r²SCAN+rVV10//rev-vdW-DF2 run on Ru(acetylacetonato)3 on (10-15)-oriented Ru with predeposited Al at an areal density of 5.9 atoms/nm², 1.69 nm² cell, acac: acetylacetonate (remark: the same calculation in rev-vdW-DF2 missed its lab check on clean surfaces; the clean surface was searched harder than the layer; it binds differently on the clean surface) finished: change in adsorption energy relative to the clean surface (positive = weaker binding) = 3.15 eV
optB88-vdW//rev-vdW-DF2 run on NH2 adsorbed on Mo(110) precovered with 1.1 PhMe per nm², slab cell with a surface area of 1.75 nm² (remark: the same calculation in rev-vdW-DF2 missed its lab check on clean surfaces; the clean surface's cell may differ in width) finished: change in adsorption energy relative to the clean surface (positive = weaker binding) = 0.07 eV
r²SCAN+rVV10//rev-vdW-DF2 run on N2O adsorbed on Ir(111) precovered with 9.7 O per nm², 1.03 nm² cell (remark: the same calculation in rev-vdW-DF2 missed its lab check on clean surfaces; the search may have missed a lower arrangement of the layer; it binds differently on the clean surface) finished: change in adsorption energy relative to the clean surface (positive = weaker binding) = 0.44 eV
RPBE//rev-vdW-DF2 run on CH3CHOH adsorbed on Rh(111) precovered with 1.3 hfac per nm², 1.57 nm² cell, hfac: hexafluoroacetylacetonate (remark: the same calculation in rev-vdW-DF2 missed its lab check on clean surfaces; the clean surface's cell may differ in width) finished: change in adsorption energy relative to the clean surface (positive = weaker binding) = -0.16 eV
RPBE//rev-vdW-DF2 run on adsorbed SiH3Cl on iPr-amd-precovered (1.3 nm⁻²) Ni/Si-terminated NiSi(111), 1.54 nm² cell, iPr-amd: N,N'-diisopropylacetamidinate (remark: the same calculation in rev-vdW-DF2 missed its lab check on clean surfaces; an adsorbed state may be short-lived; the clean surface's cell may differ in width) finished: change in adsorption energy relative to the clean surface (positive = weaker binding) = -0.03 eV
rev-vdW-DF2 run on SiH3Cl adsorbed on the Si-terminated Mo3Si(110) surface pre-covered by 17.7 Mo nm⁻², slab cell with a surface area of 1.35 nm² (remark: this method missed its lab check on clean surfaces; an adsorbed state may be short-lived; it may split as it lands; it binds differently on the clean surface) finished: change in adsorption energy relative to the clean surface (positive = weaker binding) = 0.73 eV